Simulation summary

We ran HSE06 on r2SCAN geometries on a Ga atom (bonded to 4 O; 3.49 Å from the defect) at an O vacancy holding one H (charge -1; as H on metal; the missing O was bonded to 1 Ga and 2 Zn; nearest metals Ga at 1.8 Å, Zn at 2.1 Å, In at 2.5 Å, Zn at 3.0 Å and Zn at 3.4 Å) in amorphous InGaZnO4 (remark: such values missed their lab check; a learned potential made the glass; metals trap two of the electrons, and in HSE06 such forms are almost never as stable as charge +1; includes a lasting rearrangement of the glass; the sign means little, as η is near 1) and found that its quadrupole coupling C_Q of ⁷¹Ga is 14.1 MHz.